First-principles data

Crystal  Symmetry  Functional  Lowest zone-centre optic mode frequency (negative when imaginary) [cm-1]
Sc4SiSe3  I4/mmm  SevenNet-0 (machine-learned potential)  73.47
CoCu$_{5}$Sn$_{6}$  R$\bar{3}$  PBEsol  75.76
SrMgCu2Zn2  P-3m1  SevenNet-0 (machine-learned potential)  56.19
Mg3La3Pd2In  P-62m  PBEsol  69.94